Task: estimate the OFR2 result for tetragonal Fe3Pt12Al (P4/mmm, #123) (remark: not the ground state; doubtful: it includes the strain energy of another functional's geometry).
Answer: formation energy -0.32 eV per atom

Q: What does optPBE-vdW give for RbBeP (P63/mmc)?
A: The formation energy is -0.49 eV per atom.

Q: What does DFT (PBEsol) give for Sc6PBi5 (C2/m)?
A: The formation energy is -0.84 eV per atom.

Q: What does DFT-LDA give for tetragonal Ti3AuIn2 (P4/mmm, #123) (remark: doubtful: it includes the strain energy of another functional's geometry)?
A: The formation energy is -0.31 eV per atom.

Q: What does HSE06 hybrid DFT give for tetragonal Zn2STe (I-42d, #122)?
A: The formation energy is -0.76 eV per atom.

Task: estimate the DFT (PBEsol) result for tetragonal LiZr4TiGe4 (P4/m, #83).
Answer: formation energy -0.78 eV per atom

Q: What does DFT (PBEsol) give for orthorhombic Ti3Nb3Pt2 (Pmm2, #25)?
A: The formation energy is -0.59 eV per atom.

Q: What does PET-OMat-S (machine-learned potential) give for rhombohedral In2Al2N3Sb (R3m, #160)?
A: The formation energy is -0.46 eV per atom.

Task: estimate the r2SCAN meta-GGA result for orthorhombic BaInSn4 (Immm, #71).
Answer: formation energy -0.32 eV per atom

Task: estimate the MACE-MPA-0 (machine-learned potential) result for monoclinic Cu2CdGeS3Te (Cm, #8).
Answer: formation energy -0.34 eV per atom

Q: What does r²SCAN+D3(BJ) give for CFN (Pmmn)?
A: The formation energy is -0.10 eV per atom.

Task: estimate the HSE06 hybrid DFT result for cubic Gd3SnS (Pm-3m, #221) (remark: doubtful: it includes the strain energy of another functional's geometry).
Answer: formation energy -0.96 eV per atom

Task: estimate the r2SCAN meta-GGA result for CeIrCoSi2 (I-4m2).
Answer: formation energy -0.91 eV per atom

Task: estimate the r2SCAN meta-GGA result for tetragonal CoNi7Si2 (I4/mmm, #139) (remark: not the ground state; doubtful).
Answer: formation energy -0.20 eV per atom

Task: estimate the r²SCAN+D3(BJ) result for SnPtSSe3 (Cm).
Answer: formation energy -0.49 eV per atom

Q: What does RPA@r²SCAN give for Ba2SrP2O8 (R-3m)?
A: The formation energy is -3.15 eV per atom.

Q: What does optPBE-vdW give for PdSe2 (C2/c)?
A: The formation energy is -0.27 eV per atom.

Q: What does DFT (PBEsol) give for Pb2MgS3 (I4/mmm)?
A: The formation energy is -0.80 eV per atom.

Q: What does DFT (PBEsol) give for orthorhombic La4SbTe3 (Cmmm, #65)?
A: The formation energy is -1.54 eV per atom.

Q: What does AM05 give for WP (P63/mmc) (remark: doubtful: it includes the strain energy of another functional's geometry)?
A: The formation energy is 0.29 eV per atom.

Q: What does RPA@r²SCAN give for rhombohedral Mn6NO (R-3, #148) (remark: not the ground state; doubtful)?
A: The formation energy is -0.23 eV per atom.

Task: estimate the PET-OMat-S (machine-learned potential) result for hexagonal U2NiHgSn2 (P-6m2, #187).
Answer: formation energy -0.01 eV per atom

Q: What does PET-OMAD-S (machine-learned potential) give for monoclinic BaIn4Sb2 (C2/m, #12)?
A: The formation energy is -0.29 eV per atom.

Task: estimate the r2SCAN meta-GGA result for Mn2Co2Pd2GaAl (P-4m2).
Answer: formation energy -0.49 eV per atom

Q: What does r2SCAN meta-GGA give for Cd2SnS3 (P-3m1)?
A: The formation energy is -0.60 eV per atom.

Task: estimate the DFT (PBEsol) result for CuZnP2O7 (C2/c).
Answer: formation energy -1.85 eV per atom

Task: estimate the RPA@r²SCAN result for tetragonal Nb2Ni (P4/nmm, #129).
Answer: formation energy -0.09 eV per atom

Task: estimate the SevenNet-0 (machine-learned potential) result for PdNiInSb (P4mm).
Answer: formation energy -0.19 eV per atom

Task: estimate the TM result for orthorhombic CdPtSi (Pnma, #62).
Answer: formation energy -0.40 eV per atom

Q: What does r2SCAN meta-GGA give for tetragonal La2Y4Li5Cu (I4/mmm, #139)?
A: The formation energy is 0.07 eV per atom.

Q: What does DFT-LDA give for monoclinic Cs4RhO4 (C2/m, #12) (remark: doubtful: it includes the strain energy of another functional's geometry)?
A: The formation energy is -1.54 eV per atom.

Q: What does rev-vdW-DF2 give for orthorhombic GeSn3 (Pmmn, #59) (remark: doubtful: it includes the strain energy of another functional's geometry)?
A: The formation energy is 0.03 eV per atom.